{"formula": "interstitial H near the interface of Al2O3 on As-terminated In0.5Ga0.5As(001)", "case": "9.2 Å into the In0.5Ga0.5As from interface 1, the upper As-terminated (001) face of In0.5Ga0.5As against Al2O3, bonded to 1 As + 1 In at charge +1, bonded to 1 Ga at charge -1", "xc": "DFT-HSE06", "remark": "one site in one model; one charge is only metastable; this method missed its lab check; includes rebonding", "ε_vert(0→+1) − E_VBM(In₀.₅Ga₀.₅As) [eV]": 0.76, "structural relaxation energy after vertical charging, q = 0 to q = +1 [eV]": 0.37, "configuration coordinate displacement ΔQ for the +1/0 transition [amu^½ Å]": 9.7}